Calculated properties

At the r²SCAN+rVV10 level, Ba6PSe2I3 in C2/m shows a free-carrier plasma frequency of 2.95 eV, an rms electron group velocity at E_F of 5.76 ×10⁵ m/s, a ρ_0λ product of 33.3 ×10⁻¹⁶ Ω m², a lowest plasma frequency ω_p of 2.75 eV, a maximum plasma frequency of 3.08 eV and a ρλ product along the best axis of 31.2 ×10⁻¹⁶ Ω m².
At the r²SCAN+rVV10 level, Sr2InBiP in P21/m shows a free-carrier plasma frequency of 2.02 eV, an rms electron group velocity at E_F of 3.52 ×10⁵ m/s, a ρ_0λ product of 45.4 ×10⁻¹⁶ Ω m², a lowest plasma frequency ω_p of 1.47 eV, a maximum plasma frequency of 2.37 eV and a ρλ product along the best axis of 32.7 ×10⁻¹⁶ Ω m².
According to DFT-r2SCAN, Ca2Ag5Al5 in Pmmm has a free-carrier plasma frequency of 4.76 eV, an rms electron group velocity at E_F of 7.03 ×10⁵ m/s, a ρ_0λ product of 16.7 ×10⁻¹⁶ Ω m², a lowest plasma frequency ω_p of 4.32 eV, a maximum plasma frequency of 5.47 eV and a ρλ product along the best axis of 13.4 ×10⁻¹⁶ Ω m².
At the DFT-r2SCAN level, Fe3Co in C2/m shows a free-carrier plasma frequency of 6.02 eV, an rms electron group velocity at E_F of 6.85 ×10⁵ m/s, a ρ_0λ product of 11.2 ×10⁻¹⁶ Ω m², a lowest plasma frequency ω_p of 5.64 eV, a maximum plasma frequency of 6.27 eV and a ρλ product along the best axis of 10.3 ×10⁻¹⁶ Ω m².
According to r²SCAN+rVV10, Ga3Se4 in P-43m has a free-carrier plasma frequency of 3.58 eV, an rms electron group velocity at E_F of 5.91 ×10⁵ m/s and a ρ_0λ product of 23.2 ×10⁻¹⁶ Ω m².
At the DFT-r2SCAN level, MgAu2Sn in Cmcm shows a free-carrier plasma frequency of 6.46 eV, an rms electron group velocity at E_F of 9.79 ×10⁵ m/s, a ρ_0λ product of 12.4 ×10⁻¹⁶ Ω m², a lowest plasma frequency ω_p of 5.78 eV, a maximum plasma frequency of 6.94 eV and a ρλ product along the best axis of 10.8 ×10⁻¹⁶ Ω m².
At the DFT-r2SCAN level, Y2MgAg4Al3 in P-4m2 shows a free-carrier plasma frequency of 5.31 eV, an rms electron group velocity at E_F of 5.94 ×10⁵ m/s, a ρ_0λ product of 10.9 ×10⁻¹⁶ Ω m², a lowest plasma frequency ω_p of 4.65 eV, a maximum plasma frequency of 5.61 eV and a ρλ product along the best axis of 9.51 ×10⁻¹⁶ Ω m².
According to DFT-r2SCAN, MgPdAgAl in F-43m has a free-carrier plasma frequency of 8.23 eV, an rms electron group velocity at E_F of 12.1 ×10⁵ m/s and a ρ_0λ product of 8.83 ×10⁻¹⁶ Ω m².
According to DFT-r2SCAN, Y2Cr2Co15 in R-3m has a free-carrier plasma frequency of 2.62 eV, an rms electron group velocity at E_F of 2.00 ×10⁵ m/s, a ρ_0λ product of 18.7 ×10⁻¹⁶ Ω m², a lowest plasma frequency ω_p of 2.38 eV, a maximum plasma frequency of 3.05 eV and a ρλ product along the best axis of 14.5 ×10⁻¹⁶ Ω m².
According to DFT-r2SCAN, SrVCoAs2 in I-4m2 has a free-carrier plasma frequency of 2.14 eV, an rms electron group velocity at E_F of 2.80 ×10⁵ m/s, a ρ_0λ product of 31.7 ×10⁻¹⁶ Ω m², a lowest plasma frequency ω_p of 1.00 eV, a maximum plasma frequency of 2.52 eV and a ρλ product along the best axis of 22.5 ×10⁻¹⁶ Ω m².
According to DFT-r2SCAN, CuNi5S8 in F-43m has a free-carrier plasma frequency of 2.31 eV, an rms electron group velocity at E_F of 2.57 ×10⁵ m/s, a ρ_0λ product of 27.1 ×10⁻¹⁶ Ω m² and a transport spin polarisation of 87 %.
At the DFT-r2SCAN level, ordered YPt2In0.5Al1.5 in P-4m2 shows a free-carrier plasma frequency of 4.13 eV, an rms electron group velocity at E_F of 4.80 ×10⁵ m/s, a ρ_0λ product of 15.3 ×10⁻¹⁶ Ω m², a lowest plasma frequency ω_p of 2.44 eV, a maximum plasma frequency of 4.76 eV and a ρλ product along the best axis of 11.4 ×10⁻¹⁶ Ω m².
According to r²SCAN+rVV10, LiUNpSe4 in Imma has a free-carrier plasma frequency of 0.65 eV, an rms electron group velocity at E_F of 1.64 ×10⁵ m/s, a ρ_0λ product of 223 ×10⁻¹⁶ Ω m², a lowest plasma frequency ω_p of 0.61 eV, a maximum plasma frequency of 0.68 eV and a ρλ product along the best axis of 183 ×10⁻¹⁶ Ω m².
At the DFT-r2SCAN level, LaRhSi in Pnma shows a free-carrier plasma frequency of 1.45 eV, an rms electron group velocity at E_F of 2.67 ×10⁵ m/s, a ρ_0λ product of 67.1 ×10⁻¹⁶ Ω m², a lowest plasma frequency ω_p of 1.41 eV, a maximum plasma frequency of 1.50 eV and a ρλ product along the best axis of 61.7 ×10⁻¹⁶ Ω m².
According to DFT-r2SCAN, YHfIn in P4/nmm has a free-carrier plasma frequency of 2.82 eV, an rms electron group velocity at E_F of 3.73 ×10⁵ m/s, a ρ_0λ product of 23.9 ×10⁻¹⁶ Ω m², a lowest plasma frequency ω_p of 1.02 eV, a maximum plasma frequency of 3.37 eV and a ρλ product along the best axis of 16.7 ×10⁻¹⁶ Ω m².
At the DFT-r2SCAN level, MnAu8Ga2 in P-1 shows a free-carrier plasma frequency of 5.66 eV, an rms electron group velocity at E_F of 9.12 ×10⁵ m/s, a ρ_0λ product of 14.8 ×10⁻¹⁶ Ω m², a lowest plasma frequency ω_p of 5.41 eV, a maximum plasma frequency of 5.99 eV and a ρλ product along the best axis of 13.4 ×10⁻¹⁶ Ω m².
According to DFT-r2SCAN, SrPd4Ag8 in I4/mmm has a free-carrier plasma frequency of 5.22 eV, an rms electron group velocity at E_F of 8.44 ×10⁵ m/s, a ρ_0λ product of 15.9 ×10⁻¹⁶ Ω m², a lowest plasma frequency ω_p of 5.04 eV, a maximum plasma frequency of 5.31 eV and a ρλ product along the best axis of 15.8 ×10⁻¹⁶ Ω m².
According to DFT-r2SCAN, Sr2Ni3ZnAs4 in P-4m2 has a free-carrier plasma frequency of 3.53 eV, an rms electron group velocity at E_F of 4.93 ×10⁵ m/s, a ρ_0λ product of 20.3 ×10⁻¹⁶ Ω m², a lowest plasma frequency ω_p of 2.35 eV, a maximum plasma frequency of 3.99 eV and a ρλ product along the best axis of 16.0 ×10⁻¹⁶ Ω m².
According to DFT-r2SCAN, face-centered cubic Rb has a free-carrier plasma frequency of 3.87 eV, an rms electron group velocity at E_F of 8.08 ×10⁵ m/s and a ρ_0λ product of 26.5 ×10⁻¹⁶ Ω m². In the lab, Rb (Im-3m) shows a plasma energy of 3.65 eV (from optical plasma edge, core polarisation neglected).
According to DFT-r2SCAN, Mn5Ga in Cmmm has a free-carrier plasma frequency of 3.85 eV, an rms electron group velocity at E_F of 4.08 ×10⁵ m/s, a ρ_0λ product of 14.2 ×10⁻¹⁶ Ω m², a lowest plasma frequency ω_p of 2.79 eV, a maximum plasma frequency of 4.30 eV and a ρλ product along the best axis of 11.3 ×10⁻¹⁶ Ω m².
At the DFT-r2SCAN level, RhPt5B3 in C2/m shows a free-carrier plasma frequency of 4.54 eV, an rms electron group velocity at E_F of 6.66 ×10⁵ m/s, a ρ_0λ product of 16.8 ×10⁻¹⁶ Ω m², a lowest plasma frequency ω_p of 3.12 eV, a maximum plasma frequency of 5.22 eV and a ρλ product along the best axis of 13.0 ×10⁻¹⁶ Ω m².
According to DFT-r2SCAN, Ta3Ru2 in P4/mmm has a free-carrier plasma frequency of 4.12 eV, an rms electron group velocity at E_F of 3.65 ×10⁵ m/s, a ρ_0λ product of 11.9 ×10⁻¹⁶ Ω m², a lowest plasma frequency ω_p of 2.70 eV, a maximum plasma frequency of 4.68 eV and a ρλ product along the best axis of 9.26 ×10⁻¹⁶ Ω m².
According to DFT-r2SCAN, HfPd2Ga2 in Pmmn has a free-carrier plasma frequency of 3.86 eV, an rms electron group velocity at E_F of 4.72 ×10⁵ m/s, a ρ_0λ product of 16.4 ×10⁻¹⁶ Ω m², a lowest plasma frequency ω_p of 2.38 eV, a maximum plasma frequency of 4.96 eV and a ρλ product along the best axis of 10.2 ×10⁻¹⁶ Ω m².
According to DFT-r2SCAN, RhPd3Sb2 in Ibam has a free-carrier plasma frequency of 3.92 eV, an rms electron group velocity at E_F of 5.06 ×10⁵ m/s, a ρ_0λ product of 18.7 ×10⁻¹⁶ Ω m², a lowest plasma frequency ω_p of 2.44 eV, a maximum plasma frequency of 4.52 eV and a ρλ product along the best axis of 15.0 ×10⁻¹⁶ Ω m².